InPdCa in Pnma by DFT (r2SCAN) → bulk modulus 68 GPa
GaCo2Ti2 in P4/mbm by DFT (r2SCAN) → unscreened plasma energy of free electrons 3.51 eV, least unscreened plasma energy over polarisations 3.11 eV, lowest plasmon 16.17 eV, sunlight absorbed by an opaque piece 41 %, daylight through a 10 nm film 15 %, width of hyperbolic range 0.00 eV
Cu2NiTi3(PO4)6 in P1 by r²SCAN+U → net moment 0.00 μB per atom
IrMn4Zr5 in P4/mmm by DFT (r2SCAN) → elastic constant (C11) 169 GPa, elastic constant (C12) 51.0 GPa, elastic constant (C13) 79.0 GPa, elastic constant (C33) 120 GPa, elastic constant (C44) 67.3 GPa, elastic constant (C66) 45.0 GPa
K2NaPdF6 in I4/mmm by r²SCAN shifted to the HSE06 gap → refractive index at 589 nm (across c) 1.56, refractive index at 589 nm (along c) 1.54
Ba3CaCN4 in Pnma by r²SCAN shifted to the HSE06 gap → theoretical onset above band gap 0.15 eV, onset of direct absorption at 10 per μm 3.07 eV, direct absorption at 589 nm 0.00 per μm, efficiency of an ideal solar cell 0.5 μm thick by direct absorption 12.9 %
SnAu4Ag5 in P-1 by DFT (r2SCAN) → mean Bader charge (Ag) 0.14 e, mean Bader charge (Au) -0.34 e, mean Bader charge (Sn) 0.64 e
V4SrO9 in P4/n by r²SCAN+U → shear modulus 39.6 GPa, Young's modulus 95.7 GPa, Poisson ratio 0.21, density 3.89 g/cm³, hydrostatic bulk modulus 35.7 GPa, universal anisotropy index 3.3
CuSr2IO6 in I4/m by DFT (r2SCAN) → plasma frequency 1.30 eV, rms Fermi velocity 3.00 ×10⁵ m/s, resistivity times mean free path 101 ×10⁻¹⁶ Ω m², lowest plasma frequency 1.23 eV, highest plasma frequency 1.34 eV, resistivity times mean free path along best axis 85.6 ×10⁻¹⁶ Ω m²
Ag4Mg9Y11 in Cmmm by DFT (r2SCAN) → states at the Fermi level 0.90 per eV per atom
Fe5Sr4BaO15 in P4/mmm by r²SCAN+U → mean Bader basin volume (Ba) 19.6 Å³, mean Bader basin volume (Sr) 15.1 Å³, mean Bader basin volume (Fe) 6.8 Å³, mean Bader basin volume (O) 11.8 Å³
Pd7Sc3 in C2/m by DFT (r2SCAN) → mean Bader basin volume (Sc) 10.1 Å³, mean Bader basin volume (Pd) 18.6 Å³
CsNaFe9P6O24F2 in P-1 by r²SCAN+U → electron mass (at 16° from [01−1]) 8.3 m_e, electron mass (at 13° from [1−1−1]) 9.3 m_e, electron mass (at 8° from [110]) 11 m_e
Y6Ge2PSe3 in C2/m by DFT (r2SCAN) → shear modulus 52.3 GPa, Young's modulus 128 GPa, Poisson ratio 0.22, density 5.34 g/cm³, hydrostatic bulk modulus 76.3 GPa, universal anisotropy index 0.44
Pd14MnMg in P4/mmm by DFT (r2SCAN) → states at the Fermi level per eV per atom of its element (Mn 3d) 0.097, states at the Fermi level per eV per atom of its element (Pd 4d) 1.06
C15H16ClNO2S in P-1 by r²SCAN+rVV10 → electron density of states mass 3.0 m_e, effective density of conduction states at 300 K 1.3e+20 per cm³, distance to the next conduction band 0.04 eV, hole mass 29 m_e, hole density of states mass 13 m_e, effective density of valence states at 300 K 1.2e+21 per cm³
SnTe3 in P4/nmm by r²SCAN+rVV10 → nearest neighbours (Sn–Te) 3.05 Å, nearest neighbours (Te–Te) 3.12 Å
C12H8FeN10 in C2/m by r²SCAN+rVV10 → shear modulus 4.7 GPa, Young's modulus 13.0 GPa, Poisson ratio 0.40, density 1.68 g/cm³, hydrostatic bulk modulus 19.1 GPa, universal anisotropy index 19
Cu2GaAlSe4 in I-42m by r²SCAN shifted to the HSE06 gap → refractive index at long wavelengths 2.70, electronic permittivity 7.27, refractive index at 589 nm 2.94, birefringence at long wavelengths 0.089, birefringence at 589 nm 0.232, onset of direct absorption at 1 per μm 1.41 eV [observed: CuAl0.5Ga0.5Se2 (alloy, I-42d): electronic permittivity 5.44 (single crystal, along c, from reflectivity at 3000-4000 cm-1, infrared reflectivity)]
BiAg5S4 in Immm by hybrid DFT (HSE06) → theoretical band gap 0.96 eV
AlCu2BiS4 in I-42m by DFT (r2SCAN) → field gradient Vzz (S) 3.04 ×10²¹ V/m², field gradient's asymmetry (S) 0.71, quadrupole coupling size (S) 5.10 MHz, highest NQR line (S) 2.76 MHz
CuDy2LiO2Se2 in P-4m2 by DFT (r2SCAN) → hole mass (in the ab plane) 0.72 m_e, hole mass (along c) 4.0 m_e
CeK3P2S8 in P21/c by r²SCAN+rVV10 → distance to the next valence band of its spin 0.00 eV, distance to the valence top of the other spin 1.17 eV
Ti3GaN in Pm-3m by DFT (r2SCAN) → mean Bader charge (Ti) 1.23 e, mean Bader charge (Ga) -1.63 e, mean Bader charge (N) -2.06 e